Computed values

formula, symmetry, case, theory, remark, ⁷⁵As isotropic hfcc [MHz], ⁷⁵As dipolar hyperfine coupling A_dip (A∥ = A_iso + 2A_dip) [MHz]
zinc-blende GaAs, F-43m, "O-H pair (O_As–H_i), charge +1, spin 1/2, about Cs symmetry, nucleus: As with 4 Ga at 2.45 Å, 6.09 Å from the atom with the most spin, mean of 2 alike", PBEsol on HSE06 geometries, this charge is never the stable one; the isotropic part lacks core polarization; in a test radical the isotropic part was over 25% off the all-electron value, 33.8, 6.33